{"formula": "MgZn4Se5", "sg": "I-4m2", "xc": "HSE06", "computed E_g^dir [eV]": 2.65, "computed energy gap including spin-orbit interaction [eV]": 2.51}
{"formula": "Ac3Cu4Si4", "sg": "Pmmn", "xc": "r²SCAN", "K_0 [GPa]": 64}
{"formula": "alpha-SnO", "sg": "P4/nmm, No. 129", "experiment": "smallest direct gap 2.27 eV", "xc": "HSE06", "computed E_g^dir [eV]": 2.71}
{"formula": "ScSiTe", "sg": "P-3m1, No. 164", "xc": "r2SCAN+rVV10", "atomic volume [Å³/atom]": 24.2}
{"formula": "Cs2RbAl2AsSe3", "sg": "P21/m", "xc": "r2SCAN+rVV10", "K_0 [GPa]": 21}
{"formula": "AsTe2", "sg": "C2/m", "case": "(20-1) surface", "xc": "r²SCAN", "H2O adsorption energy ΔE_ads in the molecular state from r2SCAN [eV]": -0.28}
{"formula": "Ti4Sn2O9", "sg": "C2", "xc": "r²SCAN", "theoretical density [g/cm³]": 4.43, "E_compound − E_competing phases [meV per atom]": 107, "cohesion energy [eV atom⁻¹]": 6.13}
{"formula": "Mo3Ge2Si4", "sg": "Immm, No. 71", "case": "H in an interstitial position", "xc": "r²SCAN", "binding energy of an extra hydrogen atom to the host lattice [eV]": -1.15, "partial atomic volume of a single added H atom [Å^3]": 3.3, "ΔM_tot of the cell on adding one H atom [Bohr magnetons]": 0.00}
{"formula": "Mo7Si15BAsO48", "sg": "P1, No. 1", "xc": "r2SCAN+U", "atomic volume [Å³/atom]": 11.8}
{"formula": "Si16S31", "sg": "P1, No. 1", "xc": "r2SCAN+rVV10", "Young's modulus (Y) [GPa]": 54}
{"formula": "Ag2MgCl4", "sg": "Fd-3m, No. 227", "xc": "HSE06", "computed E_g^dir [eV]": 3.93}
{"formula": "Ni10Pt6SiTe31", "sg": "P3m1", "xc": "r²SCAN", "total magnetic moment per atom [Bohr magnetons per atom]": 0.00}
{"formula": "ZrTi2O6", "sg": "P1", "xc": "HSE06", "total magnetic moment per atom [Bohr magnetons per atom]": 0.00}
{"formula": "Mn2CoAs3", "sg": "R-3m", "case": "(01-18) surface", "xc": "r²SCAN", "surface energy [J m⁻²]": 0.92}
{"formula": "Ba2As7Br(102) surface", "sg": "P21/m, No. 11", "xc": "r²SCAN", "surface energy [J m⁻²]": 0.24}
{"formula": "CuAlSi2P4", "sg": "I-4", "xc": "DD-RSH-CAM with spin-orbit coupling", "computed difference between the lowest direct and fundamental band gaps (E_dir − E_g) in DD-RSH-CAM [eV]": 0.00}
{"formula": "Ti3V5Co8Cu3Si8(121) surface", "sg": "Pmm2, No. 25", "case": "spin polarisation off", "xc": "r²SCAN", "remark": "may be polar", "surface energy [J m⁻²]": 2.48}
{"formula": "PtRuP8F24(20-1) surface", "sg": "C2, No. 5", "xc": "r2SCAN+rVV10", "remark": "perhaps lowered by a distortion", "surface energy [J m⁻²]": 0.11}
{"formula": "K4Ge2Te", "sg": "Fd-3m, No. 227", "xc": "HSE06", "computed bandgap energy [eV]": 1.98}
{"formula": "TcIrAl3", "sg": "I4mm, No. 107", "xc": "revTPSS", "total magnetic moment per atom [Bohr magnetons per atom]": 0.00}
{"formula": "YAu3Zn2", "sg": "P-3m1", "xc": "r²SCAN", "atomic volume [Å³/atom]": 18.5}
{"formula": "Lu3TaO7", "sg": "P-1", "xc": "r²SCAN", "K_0 [GPa]": 173}
{"formula": "Na8Ba3SrMg4(PO4)8", "sg": "P-3, No. 147", "case": "Na self-interstitial", "xc": "r²SCAN", "binding energy of an extra sodium atom to the host lattice [eV]": -3.67, "single-Na insertion potential [V]": -3.67, "partial atomic volume of a single added Na atom [Å^3]": 39.3, "ΔM_tot of the cell on adding one Na atom [Bohr magnetons]": 0.94, "insertion voltage of the first Na atom [V]": -3.67}
{"formula": "NaSrCaSiO4F(111) surface", "sg": "Fmmm, No. 69", "xc": "r²SCAN", "ionization energy [eV]": 5.84}